With r²SCAN+U, we obtain for monoclinic Sr2FeF7 (P2_1/c) a vibrational free energy (50 K) of 47 meV/atom, a vibrational free energy (100 K) of 44 meV/atom, a vibrational free energy (200 K) of 32 meV/atom, a vibrational free energy (298 K) of 10 meV/atom, a vibrational free energy (600 K) of -96 meV/atom and a vibrational free energy (1000 K) of -295 meV/atom.
Calculations on LiMnO(PO4) (P-1) with r²SCAN+U yield a vibrational free energy (50 K) of 90 meV/atom, a vibrational free energy (100 K) of 89 meV/atom, a vibrational free energy (200 K) of 83 meV/atom, a vibrational free energy (298 K) of 71 meV/atom, a vibrational free energy (600 K) of 3 meV/atom and a vibrational free energy (1000 K) of -138 meV/atom.
Calculations on AgHg2BSe4 (I-4) with r²SCAN+rVV10 yield a vibrational free energy (50 K) of 28 meV/atom, a vibrational free energy (100 K) of 20 meV/atom, a vibrational free energy (200 K) of -8 meV/atom, a vibrational free energy (298 K) of -47 meV/atom, a vibrational free energy (600 K) of -208 meV/atom and a vibrational free energy (1000 K) of -480 meV/atom.
Calculations on orthorhombic Y2RhSbO7 (Imma) with r2SCAN meta-GGA yield a vibrational free energy (50 K) of 68 meV/atom, a vibrational free energy (100 K) of 67 meV/atom, a vibrational free energy (200 K) of 59 meV/atom, a vibrational free energy (298 K) of 44 meV/atom, a vibrational free energy (600 K) of -38 meV/atom and a vibrational free energy (1000 K) of -202 meV/atom.
Calculations on tetragonal Zn3BeTe4 (I-42m) with r²SCAN+rVV10 yield a vibrational free energy (50 K) of 30 meV/atom, a vibrational free energy (100 K) of 24 meV/atom, a vibrational free energy (200 K) of 2 meV/atom, a vibrational free energy (298 K) of -31 meV/atom, a vibrational free energy (600 K) of -176 meV/atom and a vibrational free energy (1000 K) of -427 meV/atom.
With r²SCAN+rVV10, we obtain for rhombohedral YInSe2 (R-3m) a vibrational free energy (50 K) of 19 meV/atom, a vibrational free energy (100 K) of 12 meV/atom, a vibrational free energy (200 K) of -17 meV/atom, a vibrational free energy (298 K) of -58 meV/atom, a vibrational free energy (600 K) of -227 meV/atom and a vibrational free energy (1000 K) of -511 meV/atom.
Calculations on tetragonal Sr2CoO2Cl2 (I4/mmm) with r²SCAN+U yield a vibrational free energy (50 K) of 40 meV/atom, a vibrational free energy (100 K) of 37 meV/atom, a vibrational free energy (200 K) of 21 meV/atom, a vibrational free energy (298 K) of -5 meV/atom, a vibrational free energy (600 K) of -125 meV/atom and a vibrational free energy (1000 K) of -343 meV/atom.
With r²SCAN+rVV10, we obtain for orthorhombic K2Na(CO3)(HCO3)·2H2O (Pnma) a vibrational free energy (50 K) of 149 meV/atom, a vibrational free energy (100 K) of 147 meV/atom, a vibrational free energy (200 K) of 137 meV/atom, a vibrational free energy (298 K) of 121 meV/atom, a vibrational free energy (600 K) of 45 meV/atom and a vibrational free energy (1000 K) of -99 meV/atom.
With r2SCAN meta-GGA, we obtain for CsCl-type FeSi a vibrational free energy (50 K) of 58 meV/atom, a vibrational free energy (100 K) of 58 meV/atom, a vibrational free energy (200 K) of 51 meV/atom, a vibrational free energy (298 K) of 36 meV/atom, a vibrational free energy (600 K) of -47 meV/atom and a vibrational free energy (1000 K) of -215 meV/atom.
Calculations on monoclinic TiGeTe6 (C2/m) with r²SCAN+rVV10 yield a vibrational free energy (50 K) of 21 meV/atom, a vibrational free energy (100 K) of 14 meV/atom, a vibrational free energy (200 K) of -13 meV/atom, a vibrational free energy (298 K) of -52 meV/atom, a vibrational free energy (600 K) of -214 meV/atom and a vibrational free energy (1000 K) of -490 meV/atom.
Calculations on β-CuSCN (P6_3mc) with r2SCAN meta-GGA yield a vibrational free energy (50 K) of 78 meV/atom, a vibrational free energy (100 K) of 75 meV/atom, a vibrational free energy (200 K) of 61 meV/atom, a vibrational free energy (298 K) of 38 meV/atom, a vibrational free energy (600 K) of -68 meV/atom and a vibrational free energy (1000 K) of -261 meV/atom.
Calculations on tetragonal ZnMnAl4Se8 (P-4) with r²SCAN+rVV10 yield a vibrational free energy (50 K) of 36 meV/atom, a vibrational free energy (100 K) of 32 meV/atom, a vibrational free energy (200 K) of 14 meV/atom, a vibrational free energy (298 K) of -15 meV/atom, a vibrational free energy (600 K) of -145 meV/atom and a vibrational free energy (1000 K) of -375 meV/atom.
Calculations on G-phase Hf6Co16Si7 with r2SCAN meta-GGA yield a vibrational free energy (50 K) of 44 meV/atom, a vibrational free energy (100 K) of 42 meV/atom, a vibrational free energy (200 K) of 30 meV/atom, a vibrational free energy (298 K) of 8 meV/atom, a vibrational free energy (600 K) of -100 meV/atom and a vibrational free energy (1000 K) of -301 meV/atom.
Calculations on monoclinic Ca2Co(BO3)2 (C2/m) with r²SCAN+U yield a vibrational free energy (50 K) of 89 meV/atom, a vibrational free energy (100 K) of 87 meV/atom, a vibrational free energy (200 K) of 80 meV/atom, a vibrational free energy (298 K) of 65 meV/atom, a vibrational free energy (600 K) of -12 meV/atom and a vibrational free energy (1000 K) of -166 meV/atom.
Calculations on MgZn2-type BaMg2 with r2SCAN meta-GGA yield a vibrational free energy (50 K) of 21 meV/atom, a vibrational free energy (100 K) of 15 meV/atom, a vibrational free energy (200 K) of -11 meV/atom, a vibrational free energy (298 K) of -49 meV/atom, a vibrational free energy (600 K) of -209 meV/atom and a vibrational free energy (1000 K) of -481 meV/atom.
With r2SCAN meta-GGA, we obtain for trigonal ZnS (P3m1) a vibrational free energy (50 K) of 39 meV/atom, a vibrational free energy (100 K) of 36 meV/atom, a vibrational free energy (200 K) of 20 meV/atom, a vibrational free energy (298 K) of -6 meV/atom, a vibrational free energy (600 K) of -126 meV/atom and a vibrational free energy (1000 K) of -344 meV/atom.
With r2SCAN meta-GGA, we obtain for hexagonal CaO (P6_3/mmc) a vibrational free energy (50 K) of 55 meV/atom, a vibrational free energy (100 K) of 54 meV/atom, a vibrational free energy (200 K) of 46 meV/atom, a vibrational free energy (298 K) of 29 meV/atom, a vibrational free energy (600 K) of -60 meV/atom and a vibrational free energy (1000 K) of -236 meV/atom.
With r2SCAN meta-GGA, we obtain for NaNiIO6 (P312) a vibrational free energy (50 K) of 76 meV/atom, a vibrational free energy (100 K) of 75 meV/atom, a vibrational free energy (200 K) of 68 meV/atom, a vibrational free energy (298 K) of 54 meV/atom, a vibrational free energy (600 K) of -22 meV/atom and a vibrational free energy (1000 K) of -178 meV/atom.
With r²SCAN+U, we obtain for BaCoOsO6 (P312) a vibrational free energy (50 K) of 70 meV/atom, a vibrational free energy (100 K) of 68 meV/atom, a vibrational free energy (200 K) of 57 meV/atom, a vibrational free energy (298 K) of 40 meV/atom, a vibrational free energy (600 K) of -48 meV/atom and a vibrational free energy (1000 K) of -219 meV/atom.
Calculations on Ba3MnUS6 (R-3c) with r²SCAN+rVV10 yield a vibrational free energy (50 K) of 29 meV/atom, a vibrational free energy (100 K) of 25 meV/atom, a vibrational free energy (200 K) of 4 meV/atom, a vibrational free energy (298 K) of -27 meV/atom, a vibrational free energy (600 K) of -167 meV/atom and a vibrational free energy (1000 K) of -411 meV/atom.
Calculations on monoclinic C2H3K2O5P (P2_1/c) with r²SCAN+rVV10 yield a vibrational free energy (50 K) of 141 meV/atom, a vibrational free energy (100 K) of 139 meV/atom, a vibrational free energy (200 K) of 130 meV/atom, a vibrational free energy (298 K) of 116 meV/atom, a vibrational free energy (600 K) of 45 meV/atom and a vibrational free energy (1000 K) of -94 meV/atom.
Calculations on orthorhombic NaLi2PO4 (Pnma) with r2SCAN meta-GGA yield a vibrational free energy (50 K) of 86 meV/atom, a vibrational free energy (100 K) of 85 meV/atom, a vibrational free energy (200 K) of 78 meV/atom, a vibrational free energy (298 K) of 65 meV/atom, a vibrational free energy (600 K) of -7 meV/atom and a vibrational free energy (1000 K) of -156 meV/atom.
Calculations on orthorhombic Bi2SiO5 (Cmc2_1) with r2SCAN meta-GGA yield a vibrational free energy (50 K) of 68 meV/atom, a vibrational free energy (100 K) of 65 meV/atom, a vibrational free energy (200 K) of 53 meV/atom, a vibrational free energy (298 K) of 33 meV/atom, a vibrational free energy (600 K) of -64 meV/atom and a vibrational free energy (1000 K) of -246 meV/atom.
With r2SCAN meta-GGA, we obtain for G-phase MnAl12 a vibrational free energy (50 K) of 45 meV/atom, a vibrational free energy (100 K) of 43 meV/atom, a vibrational free energy (200 K) of 33 meV/atom, a vibrational free energy (298 K) of 13 meV/atom, a vibrational free energy (600 K) of -90 meV/atom and a vibrational free energy (1000 K) of -285 meV/atom.
Calculations on Mn-cordierite (Mn2Al4Si5O18) with r²SCAN+U yield a vibrational free energy (50 K) of 94 meV/atom, a vibrational free energy (100 K) of 92 meV/atom, a vibrational free energy (200 K) of 86 meV/atom, a vibrational free energy (298 K) of 73 meV/atom, a vibrational free energy (600 K) of 4 meV/atom and a vibrational free energy (1000 K) of -139 meV/atom.
Calculations on rhombohedral ordered Ga0.5Al0.5P (R3m) with r2SCAN meta-GGA yield a vibrational free energy (50 K) of 52 meV/atom, a vibrational free energy (100 K) of 50 meV/atom, a vibrational free energy (200 K) of 39 meV/atom, a vibrational free energy (298 K) of 20 meV/atom, a vibrational free energy (600 K) of -80 meV/atom and a vibrational free energy (1000 K) of -268 meV/atom.
With r²SCAN+rVV10, we obtain for CH4N3Rb (Pnma) a vibrational free energy (50 K) of 199 meV/atom, a vibrational free energy (100 K) of 197 meV/atom, a vibrational free energy (200 K) of 189 meV/atom, a vibrational free energy (298 K) of 176 meV/atom, a vibrational free energy (600 K) of 115 meV/atom and a vibrational free energy (1000 K) of -5 meV/atom.
Calculations on monoclinic Bi3SbS6 (P2_1/m) with r²SCAN+rVV10 yield a vibrational free energy (50 K) of 27 meV/atom, a vibrational free energy (100 K) of 21 meV/atom, a vibrational free energy (200 K) of -2 meV/atom, a vibrational free energy (298 K) of -37 meV/atom, a vibrational free energy (600 K) of -187 meV/atom and a vibrational free energy (1000 K) of -444 meV/atom.
With r2SCAN meta-GGA, we obtain for orthorhombic Zn(OH)F (Pnma) a vibrational free energy (50 K) of 119 meV/atom, a vibrational free energy (100 K) of 117 meV/atom, a vibrational free energy (200 K) of 108 meV/atom, a vibrational free energy (298 K) of 93 meV/atom, a vibrational free energy (600 K) of 11 meV/atom and a vibrational free energy (1000 K) of -147 meV/atom.
With r2SCAN meta-GGA, we obtain for tetragonal SrAgTeF (P4/nmm) a vibrational free energy (50 K) of 22 meV/atom, a vibrational free energy (100 K) of 16 meV/atom, a vibrational free energy (200 K) of -11 meV/atom, a vibrational free energy (298 K) of -49 meV/atom, a vibrational free energy (600 K) of -208 meV/atom and a vibrational free energy (1000 K) of -480 meV/atom.
With r2SCAN meta-GGA, we obtain for Ca2LaAgF8 (I4/mmm) a vibrational free energy (50 K) of 41 meV/atom, a vibrational free energy (100 K) of 39 meV/atom, a vibrational free energy (200 K) of 25 meV/atom, a vibrational free energy (298 K) of 2 meV/atom, a vibrational free energy (600 K) of -111 meV/atom and a vibrational free energy (1000 K) of -320 meV/atom.
With r2SCAN meta-GGA, we obtain for IrO2 (Pa-3) a vibrational free energy (50 K) of 81 meV/atom, a vibrational free energy (100 K) of 80 meV/atom, a vibrational free energy (200 K) of 74 meV/atom, a vibrational free energy (298 K) of 62 meV/atom, a vibrational free energy (600 K) of -9 meV/atom and a vibrational free energy (1000 K) of -155 meV/atom.